First-principles data

1. a-HfO2 (6.7 OH/nm²), reaction O-H* + ZnEt2 → O-ZnEt* + C2H6 (ZnEt2 = diethylzinc) at a full inhibitor layer of (dimethylamino)trimethylsilane (bound by SiMe3(NMe2) + H* → SiC3H9* + C2H7N; 2.5 per nm²), less one molecule per cell,, 1.19 nm² supercell, gas pressure 10 Pa: transition-state theory on ωB97M-V//r2SCAN+rVV10 (remark: not checked against measurements; one patch of a glass that a learned potential made; with estimated vibrations) Arrhenius activation energy of the reaction from the adsorbed state at 250 °C 0.47 eV, log10 of the rate constant from the adsorbed state in s⁻¹ at 250 °C 8.7, decadic logarithm of the reverse reaction rate constant, k in s⁻¹, at 250 °C -2.4, E_a for desorption of the gaseous product (Arrhenius, 250 °C) 0.31 eV, common logarithm of k_des in s⁻¹ for the volatile product at 250 °C 11.6, log10 of the reactive sticking coefficient at 250 °C -0.1
2. bare TiN(100) surface, reaction [C4H9S]* + ZnEt2 → Et* + [C4H9S]ZnEt (ZnEt2 = diethylzinc) at a full inhibitor layer of butanethiol (bound by BuSH → C4H9S* + ½ H2; 5.6 per nm²), 1.78 nm² supercell, gas pressure 10 Pa: transition-state theory on rev-vdW-DF2//r2SCAN+rVV10 (remark: not checked against measurements; from a constrained structure, not a true saddle; its electronic state is in doubt; the products lie above the transition state; the reference layer relaxed to a lower form; the top may be a constrained point on the way into the layer; with estimated vibrations) Arrhenius activation energy of the reaction from the adsorbed state at 250 °C 1.95 eV, log10 of the rate constant from the adsorbed state in s⁻¹ at 250 °C -5.4